First-principles data

Sc3GaN (space group Cmcm) by r2SCAN => elastic constant C11 208 GPa, elastic constant C12 60.0 GPa, elastic constant C13 61.5 GPa, elastic constant C22 178 GPa, elastic constant C23 63.1 GPa, elastic constant C33 218 GPa
C7H14CdN2O11P2 (space group P-1) by HSE06 => calculated minimum vertical gap between the valence and conduction bands 3.76 eV, calculated band gap including spin-orbit coupling 3.75 eV
hexagonal Ta₄ZnGeC₂ (space group P-6m2) by r2SCAN (remark: metallic, and in good metals electrons carry most of the heat) => electronic part of the thermal conductivity at room temperature derived from the electrical resistivity via the W–F law 12 W/m-K, Pugh ratio (K/G) 2.09, P-wave velocity V_P 5.05 km s⁻¹, transverse acoustic velocity 2.73 km s⁻¹, v_m 3.05 km s⁻¹, characteristic Debye temperature Θ 375 K, minimum lattice thermal conductivity 1.0 W/m-K
monoclinic ZnSbF₅ (space group Cc) by r2SCAN => first-order pressure coefficient of the electronic gap 62.9 meV/GPa, calculated derivative of the band gap with respect to ln V -1.03 eV, calculated slope of the minimum direct gap vs. ln(V/V_0) -0.36 eV, bulk modulus −V(∂P/∂V) 16.4 GPa
trigonal SrGeSeO₆ (space group P312) by r2SCAN => average electron effective mass 0.61 m_0
tetragonal La₂In₈Sn (space group P4/mmm) by r2SCAN => real part ε_1 of the complex permittivity for 633 nm light -18, imaginary dielectric function ε_2(633 nm) 24
orthorhombic La₆SbP₄ (space group Cmcm) by r2SCAN+rVV10 => heat of formation -1.64 eV per atom
orthorhombic Zr₃Zn₅ (space group Amm2) by r2SCAN => average Zr Bader charge 1.09 e, average Zn Bader charge -0.66 e